When 99Ru Mössbauer spectroscopy of Y$_4$RuIr$_3$ (space group P4/mmm, no. 123) is calculated with r2SCAN meta-GGA, the Ru Mössbauer isomer shift with respect to ruthenium metal is -0.21 mm/s, the Ru quadrupole interaction eQV_zz is 0.20 mm/s, the principal EFG component V$_{zz}$ at the Ru site is 2.61 ×10²¹ V/m² and the (V$_{xx}$ − V$_{yy}$)/V$_{zz}$ at the Ru site is 0.00.